Simulation summary

## Hf₃Si₃N₈ (Imm2)
PET-MAD-S 1.6 (machine-learned potential) results
E_f: -1.28 eV atom⁻¹

## CoWP (Pnma), (0 0 1) slab, film 13.4 angstroms in thickness
DFT-PBEsol results
WF: 4.41 eV

## Sr₂CoMnO₅ (P4/mmm)
DFT-PBE results
total magnetic moment per atom: 0.63 μB/atom

## LaY₂NbO₇ (Cmcm)
DFT-PBE results
hole eff. mass (directional harmonic avg.): 1.957 m_0

## VNbO4 (Imm2), (100) surface, 7.9 Å film
DFT-PBEsol results
total magnetic moment per atom: 0.33 μB/atom

## InGa₂AlPN₃ (Pm)
MACE-MPA-0 (machine-learned potential) results
V/N: 14.4 Å³/atom

## ordered Sn₀.₆Si₀.₂Ge₀.₂ (Pm)
DFT (r2SCAN) results
density: 5.151 g/cm³
mean NN distance: 2.597 Å
cell length a: 7.547 Å
lattice parameter b: 4.384 Å
c: 17.98 Å
conventional-cell β: 97.87 °

## D1a WNi₄, (1 1 0) slab, film 4.0 angstroms in thickness
PET-OMat-S (machine-learned potential) results
surface formation energy: 2.56 J/m²

## Zr₃Cd, film, in (111) orientation,, approx. thickness 8 Å, Mg instead of the outermost Cd
DFT-PBEsol results
N(E) within ~0.2 eV of EF: 1.633 states/eV per atom

## Hf₃C₂N (I4/mmm), neutral antisite carbon on the nitrogen sublattice, 30-atom supercell, elemental reference states
optB88-vdW results
remark: doubtful: it includes the strain energy of another functional's geometry
energy of formation: 1.98 eV

## IrMoO₅ (Amm2), neutral oxygen vacancy (next to 1 Ir and 2 Mo), 28-atom supercell, elemental reference states
DFT-PBEsol results
energy of formation: 3.50 eV

## TiMoN₂ (C2/m), tungsten on the molybdenum site (site 3 of 3), 1 out of 8
DFT (r2SCAN) results
substitution energy: 0.36 eV

## Hf₂ZrNb₂S₁₀ (Cm), ultrathin sheet, 1L nanosheet
PBE+D3(BJ) results
E_f: -1.34 eV atom⁻¹

## InGaAlAs₃ (P3m1)
GFN1-xTB (tight binding) results
incompressibility: 60 GPa

## CoNiAlAs (Pmc21)
MACE-MPA-0 (machine-learned potential) results
incompressibility: 142 GPa

## CrAlO₂Cl₂ (Pmm2)
vdW-DF-C09 results
largest on-site spin moment: 2.837 Bohr magnetons

## ordered Ge₀.₅Si₀.₅P (Cm), ultrathin sheet, thickness of 2 layers
PBE+D3(BJ) results
cleaving energy: 0.45 J/m²

## IGZO (R3m), neutral antisite gallium on the indium sublattice, 28-atom supercell, elemental reference states
DFT-PBEsol results
energy of formation: -0.23 eV

## Zr₂InC MAX phase, (101̄0) slab, film 5.8 angstroms in thickness
SevenNet-l3i5 (machine-learned potential) results
surface formation energy: 1.51 J/m²

## Bi4S3Te3 (P-1), neutral S-on-Te antisite (3-fold site), 30-atom cell
PBE+D3(BJ) results
mean outward displacement of first-shell atoms from the defect site: -0.034 Å
largest displacement of a host atom: 0.064 Å

## Hf₅CN₄ (I4/m), (1 1 0) slab, film 20.4 angstroms in thickness
DFT (r2SCAN) results
N(E) within ~0.2 eV of EF: 0.281 states/eV per atom

## Mg₃NH₃ (Pm3̄m), neutral magnesium vacancy, cell size N_atoms = 56
DFT-PBEsol results
mean outward displacement of first-shell atoms from the defect site: 0.119 Å
largest displacement of a host atom: 0.153 Å

## ordered Cs₀.₂₅K₀.₇₅TlO (P1)
DFT-PBEsol results
V/N: 24.5 Å³/atom

## hexagonal GdH₃O₃
DFT-PBE results
cell length a: 6.415 Å
c: 3.622 Å
expt.: a = 6.3, c = 3.61 Å (hexagonal)